First-principles data

Within DFT (PBE), BeZnO<sub>2</sub> (11-20) in P3m1, No. 156 (8.9 Å thick) is found to have an E<sub>vac</sub> − E<sub>CBM</sub> of 3.54 eV.
Within DFT (r2SCAN), TaNbCN in P3m1 is found to have a formation energy of -0.85 eV/atom.
Within DFT (PBE), PtNiGeSi (100) in Pmn2<sub>1</sub>, No. 31 (5.3 Å thick) is found to have a DOS at E<sub>F</sub> of 0.492 states/eV per atom.
titanium(IV) oxide (10-11) in P6<sub>2</sub>22, No. 180 (7.8 Å thick) was studied in DFT (PBE), where its E<sub>vac</sub> − E<sub>CBM</sub> equals 4.54 eV. In experiments on TiO2 (phase not stated), the electron affinity is 4.2 eV (approximate, solar cell photoanode).
The (10-10) surface of Mg2SnZn3S3Se3 in P31m (18.1 Å film) was studied in DFT (PBE), where its average distance from each atom to its closest neighbor equals 2.447 Å, its extent of the slab's atomic coordinates along the surface normal equals 17.43 Å and its shortest interatomic contact equals 2.297 Å.
A freestanding sheet of BiSbSeTe<sub>2</sub> in C2/m, No. 12 (1L) was studied in PBE+D3(BJ) (remark: doubtful), where its hole effective mass m<sub>h</sub>* harmonically averaged over directions equals 0.776 mₑ.
Ga<sub>3</sub>PBi<sub>2</sub> in Imm2, No. 44 was studied in r2SCAN+SOC, where its D(E) averaged from about 0.2 eV below to about 0.2 eV above E<sub>F</sub> equals 0.044 states/eV per atom.
Within AM05, o-hafnium(IV) oxide in Pca2<sub>1</sub>, No. 29 (remark: doubtful: it includes the strain energy of another functional's geometry) is found to have a formation energy of -3.59 eV/atom. As measured, HfO2 (monoclinic, P21/c) has a formation enthalpy of -1113 kJ/mol (298 K).
Within SCAN, Cd<sub>3</sub>S<sub>2</sub>Se (100) in Imm2, No. 44 (8.4 Å thick) is found to have a VBM depth below vacuum of 6.18 eV.
The point defect Ge<sub>Mg</sub><sup>0</sup> in magnesium metagermanate in C2/m, No. 12 (30 atoms per supercell) was studied in DFT (PBEsol), where its mean radial displacement of the defect's first coordination shell (positive outward) equals 0.051 Å and its max. displacement of host atoms equals 0.182 Å.
Within DFT (PBEsol), the (11-20) surface of TiTaSi2 in P-6m2 (8.7 Å film) is found to have a WF of 3.58 eV.
Within HSE06@PBE, the (010) surface of SnGeSTe in Cm (4.2 Å film) is found to have a VBM depth below vacuum of 5.26 eV.
Within DFT (r2SCAN), Hg<sub>3</sub>ZnS<sub>3</sub>Se in Pm, No. 6 is found to have an average volume per atom of 25.2 Å^3/atom.
Within hybrid DFT (HSE06), the point defect V<sub>Se</sub><sup>0</sup> (site 3 of 7) in Mo<sub>4</sub>Se<sub>7</sub>Te in P3m1, No. 156 (48 atoms per supercell) is found to have a theoretical width of the largest electronic gap close to E<sub>F</sub> of 0.327 eV and a theoretical HOMO-LUMO energy gap ΔE<sub>HL</sub> of 0.327 eV.
Within PET-OMAD-S (machine-learned potential), Pd<sub>5</sub>Pt<sub>3</sub>Ge<sub>4</sub>Si<sub>4</sub> in Cm, No. 8 is found to have an average volume per atom of 15.3 Å^3/atom.
Within r2SCAN+D3(BJ), the point defect P<sub>S</sub> in 1T-hafnium(IV) sulfide in P-3m1, No. 164 (1 out of 18) is found to have a substitution energy of 3.07 eV.
The point defect V<sub>N</sub><sup>0</sup> in a sheet of InB<sub>2</sub>N<sub>3</sub> (24 atoms per supercell) was studied in DFT (PBE) (remark: doubtful), where its E<sub>vac</sub> − E<sub>CBM</sub> equals 3.28 eV.
Within DFT (PBEsol), In<sub>2</sub>NAs in P-4m2, No. 115 is found to have a length of lattice vector a of 3.902 Å, a cell length c of 5.556 Å, a density of 6.254 g/cc, an average distance from each atom to its closest neighbor of 2.324 Å and a mean bond length at the In site for 2-fold coordination of 2.242 Å.
SnPbSTe (11-20) in R3m, No. 160 (4.4 Å thick) was studied in DFT (PBE), where its surface energy per unit area equals 0.13 J m-2.
Within PET-OMat-S (machine-learned potential), the point defect V<sub>In</sub><sup>0</sup> (site 1 of 2) in YIn<sub>2</sub>GaO<sub>6</sub> in R3, No. 146 (pure-element reservoirs, 40-atom supercell) is found to have a ΔE<sub>f</sub> of 8.11 eV.
Pd<sub>4</sub>ZrSi in P-6, No. 174 was studied in PET-OMAD-S (machine-learned potential), where its incompressibility equals 174 GPa.
Within DFT (PBEsol), ScInGa<sub>2</sub>O<sub>6</sub> in R3, No. 146 is found to have a Voigt–Reuss–Hill shear modulus of 80.08 GPa, a modulus of elasticity (Hill average) of 211.7 GPa, an elastic stiffness coefficient c<sub>11</sub> of 334.7 GPa and an elastic stiffness coefficient c<sub>12</sub> of 167.3 GPa.
Within DFT (PBEsol), the point defect Ga<sub>Al</sub> (next to 2 Ag, 6 Al and 4 Ta) in Ta<sub>2</sub>AgAl<sub>5</sub> in P4/mmm, No. 123 (1 out of 20) is found to have a length of lattice vector a of 3.880 Å, a cell length c of 8.575 Å and a volume change per atom of -0.063 %.
Within HSEsol, the point defect Zn<sub>Ga</sub> (site 2 of 3) in Ga<sub>5</sub>InN<sub>6</sub> in R3, No. 146 (x_Zn = 20%) is found to have a theoretical HOMO-LUMO energy gap ΔE<sub>HL</sub> of 0.000 eV.
The point defect V<sub>Pb</sub><sup>0</sup> (site 2 of 3) in Pb<sub>5</sub>S<sub>3</sub>Se<sub>2</sub> in C2/m, No. 12 (pure-element reservoirs, 30-atom supercell) was studied in DFT-LDA (remark: doubtful: it includes the strain energy of another functional's geometry), where its ΔE<sub>f</sub> equals 2.46 eV.
The point defect Au<sub>i</sub><sup>0</sup> in Th<sub>3</sub>Au<sub>4</sub> in R-3, No. 148 (28 atoms per supercell) was studied in DFT (r2SCAN), where its D(E) averaged from about 0.4 eV below to about 0.4 eV above E<sub>F</sub> equals 0.765 states/eV per atom.
LiSr<sub>2</sub>Ge<sub>3</sub> (010) in Pnnm, No. 58 (17.6 Å thick) was studied in DFT (PBEsol), where its theoretical E<sub>g</sub> equals 0.00 eV.
zircon-type lutetium vanadate (110) (10.0 Å thick) was studied in BLYP, where its VBM depth below vacuum equals 7.24 eV.
Within CHGNet 0.3.0+D3(BJ) (machine-learned potential), HfZr2TiO8 in I-4 (remark: doubtful: the cell and its end members may not have kept one structure) is found to have a mixing energy relative to HfZrO<sub>4</sub> and ZrTiO<sub>4</sub> in the I41/a structure of -0.138 meV/atom.
SnSi<sub>2</sub>Ge<sub>3</sub> in Cm, No. 8 was studied in DFT (PBEsol), where its average volume per atom equals 23.6 Å^3/atom.
The (001) surface of high-temperature clinoenstatite (MgSiO3) in C2/c (9.9 Å film) was studied in DFT (PBE), where its VBM depth below vacuum equals 6.16 eV.
ZrTiSi4 in Pmmn was studied in DFT-LDA, where its length of lattice vector a equals 3.572 Å, its b-axis lattice constant equals 3.592 Å, its cell length c equals 13.95 Å, its density equals 4.666 g/cc, its average distance from each atom to its closest neighbor equals 2.513 Å and its shortest interatomic contact equals 2.385 Å.